Compound; Symmetry; Theory; Result
CaCuScTe3; Cmcm; r2SCAN+rVV10; "E above hull 21 meV per atom; atomisation energy per atom 4.25 eV per atom; D_calc 5.61 g/cm³; formation energy per atom including spin-orbit coupling -1.229 eV per atom"
WPd6Cu5; Cmmm; r2SCAN meta-GGA; calculated Eg (with SOC) 0.00 eV
Si; Imma; r2SCAN+SOC; "SOC-induced valence-band spin splitting 0.00 meV; valence-band spin-splitting coefficient α 0.00 eV Å; conduction-band spin splitting Δc 0.00 meV; conduction-band spin-splitting coefficient α 0.00 eV Å"
BaPd2GaSb; P4/nmm; r2SCAN meta-GGA; "Ba 5p orbital occupancy per atom 6.0; Ba 5p-band center vs. EF (occupied states) -13.31 eV; Pd 4d orbital occupancy per atom 9.4; Pd 4d-band center vs. EF (occupied states) -3.08 eV; Ga 4s orbital occupancy per atom 1.4; Ga 4s-band center vs. EF (occupied states) -6.24 eV"